Computed values

amorphous SiO2 slab carrying 4.1 F atoms per nm² of surface, etch step (*O)2SiF2 + COF2(g) → (*O)SiF3 + *OCOF (COF2 breaking the Si-O back bond; once the site has reacted with 1 HF), reacting Si: initial d(Si-F) = 1.56, 1.57 Å, d(Si-O) = 1.60, 1.60 Å, 1.60 Å bond broken, 1.45 nm² supercell by RPBE//r2SCAN+rVV10 (remark: r2SCAN+rVV10 missed its lab check on barriers; one patch of a glass that a learned potential made; one site of one small amorphous model; the surface is metastable, as it has a lower form) => reaction barrier measured from the adsorbed initial state 2.14 eV, barrier height relative to the separated reactants 2.39 eV, reverse barrier height 2.15 eV, overall barrier height (largest energy of any state relative to any preceding state) 2.39 eV